With r2SCAN, we obtain for cubic Au1 Ni6 Y12 (Im-3) (remark: metallic, and in good metals electrons carry most of the heat) a B/G ratio of 2.92, a speed of longitudinal sound waves of 3.76 km s⁻¹, a transverse sound velocity of 1.82 km s⁻¹, a Debye sound velocity vD of 2.05 km s⁻¹, a TD of 212 K and a lower limit of lattice thermal conductivity of 0.50 W/(m K).